Computed values

crystal & case & functional & remark & result \\
\hline
wurtzite Al0.75Sc0.25N with compensating vacancies on 4.17% of the cation sites and compensating vacancies on 4.17% of the N sites & stress-free, one quasi-random Al34Sc12N46 cell, uniform polarization reversal through the layered hexagonal structure & DFT (PBEsol) & - & spontaneous polarization (half the charge switched along c) 93.3 μC/cm² \\
wurtzite-structure GaN with 33.3% of its cation sites occupied by Y & (0001)-oriented film at 0% epitaxial strain, biaxial, one Ga$_{32}$Y$_{16}$N$_{48}$ special quasirandom structure, uniform switching through the hexagonal layered (h-BN-type) phase & r2SCAN+rVV10 & - & spontaneous polarization (half the charge switched along c) 106.1 μC/cm²; mean travel of the anions relative to the cations 1.164 Å; effective charge of an anion over its travel -3.01 e \\
wurtzite AlN in which Mg replaces 8.33% of the cations and O replaces 8.33% of the anions & zero stress, single Al$_{44}$Mg$_4$N$_{44}$O$_4$ SQS, homogeneous polarization switching via the nonpolar h-BN-like phase & r2SCAN+rVV10 & - & spontaneous polarization (half the charge switched along c) 128.7 μC/cm²; mean travel of the anions relative to the cations 1.167 Å; effective charge of an anion over its travel -2.89 e \\
polar o-phase ZrO$_2$ (Pca2_1) doped with Al on 6.25% of cation sites, with 1.56% of the O sites vacant for charge compensation and a further 1.56% vacant uncompensated & zero external stress, single Zr$_{30}$Al$_2$O$_{62}$ SQS cell, concerted ferroelectric switching via tetragonal geometry & r2SCAN+rVV10 & not checked against measurements & spontaneous polarization (half the charge switched along c) 48.5 μC/cm² \\